Computed values

Compound, Space group, System, Method, Remark, Volume [Å³/atom]
HfScIr2, P4_2/mmc, -, r²SCAN, -, 17.1
RhZn2Ga, P21/m, +0.5% biaxial strain in the (001) plane, GGA-PBEsol, -, 14.0
Cr4Zn2CO, P-3m1, -, r²SCAN, not the ground state; doubtful, 10.7
Nb2MnFeIr2Al2, P-4m2, -, GGA-PBEsol, -, 13.9
LaAgO3, Pm-3m, -, r2SCAN+rVV10, -, 13.3
PdCu2In2, R-3m, -, GGA-PBEsol, -, 15.9
LaFe4Al8, I4/mmm, under biaxial strain of -0.75% in the (001) plane, SevenNet-l3i5 (machine-learned potential), -, 15.0
Pb2FeTaO6, P4/mmm, -, SevenNet-0 (machine-learned potential), not the ground state, 13.2
FeSbSe, P2_1/c, -, GGA-PBEsol, -, 17.5
ScAuAg, P4/mmm, -, PET-OMAD-S (machine-learned potential), -, 17.8
InCdCrBr6, P312, -, GGA-PBEsol, -, 30.8
W2RuCo5, Amm2, "ε_[010] = +1.5%, uniaxial", GGA-PBEsol, -, 11.7
TaIr5, C2/m, -, GGA-PBEsol, -, 14.5
Cr3B2, P4/mbm, -, MACE-MPA-0 (machine-learned potential), -, 8.9
Pt6GeSi2, Cmmm, -, GGA-PBEsol, -, 15.7
CrTa4NbGe6, P2/m, -, r2SCAN+rVV10, -, 17.6